Simulation summary

PBEsol predicts that N substituting for O (site 5 of 6) in La3YO6 [Cm] (16.7% N) has an a-axis length of 13.64 Å, a unit cell dimension b of 3.880 Å, a unit-cell parameter c of 6.643 Å, a ⟨d_NN⟩ (dopant site, 4-fold coordination) of 2.347 Å and a volume change per atom of 1.028 %. PBE predicts that alpha-tantalum hemicarbide (10-10) [P-3m1] (13.5 Å film) has a mean nearest-neighbor separation of 2.168 Å, an extent of the slab's atomic coordinates along the surface normal of 12.18 Å and a minimum distance between any two atoms of 2.106 Å. PBEsol gives Li substituting for Mg (site 2 of 2) in Mg2Cd3Te5 [Cm] (1 in 6) an energy of substitution of 0.9 eV. LDA gives the (100) surface of WMoSi4 [C2/m] (7.8 Å film) a mean nearest-neighbor separation of 2.518 Å, an extent of the slab's atomic coordinates along the surface normal of 6.267 Å and a minimum distance between any two atoms of 2.504 Å.